First-principles data

At the GGA-PBEsol level, B31 nickel monosilicide (+1.6% biaxial strain parallel to (001)) shows a longest Si–neighbour distance in the first coordination sphere of 2.704 Å and a relative change in the (001) interplanar spacing of -1.651 %. At the GGA-PBE level, Ti2PtNiSi4 [Pm] (-0.8% biaxial strain in the (001) plane) shows a longest Si–neighbour distance in the first coordination sphere of 2.915 Å and a relative change in the (001) interplanar spacing of 0.852 %.